Computed values

Zn2SnO4 (P4122), interstitial Pd, with the pure elements as reservoirs; HSE (remark: a lower state may be missing; a hybrid suits this metal reservoir poorly; not checked against measurements); formation energy with the Fermi level at midgap 2.65 eV; lowest-formation-energy charge state at midgap 2 e; ΔE_f(q = +4) with the Fermi energy at the VBM -2.51 eV; ΔE_f(q = +3) with the Fermi energy at the VBM -1.89 eV; ΔE_f(q = +2) with the Fermi energy at the VBM -0.66 eV; ΔE_f(q = +1) with the Fermi energy at the VBM 1.31 eV
BiSbTe3 (P2/m, No. 10), As interstitial defect, atomically ordered alloy, each species in equilibrium with its pure elemental phase; r²SCAN+rVV10 with HSE06 band edges (remark: an unsure finite-size correction; a lower state may be missing; not checked against measurements); formation energy with the Fermi level at midgap 1.80 eV; lowest-formation-energy charge state at midgap 3 e
InAl3As4 (P-43m), B on Al's site, an ordered alloy, with the pure elements as reservoirs; r²SCAN with HSE06 band edges (remark: not checked against measurements); formation energy with the Fermi level at midgap 2.38 eV; lowest-formation-energy charge state at midgap 0.00 e
GaAl3P4 (P-43m, No. 215), Nb dopant on an Al site, atomically ordered alloy, each species in equilibrium with its pure elemental phase; r²SCAN with HSE06 band edges (remark: not checked against measurements); formation energy with the Fermi level at midgap 2.08 eV; lowest-formation-energy charge state at midgap 0.00 e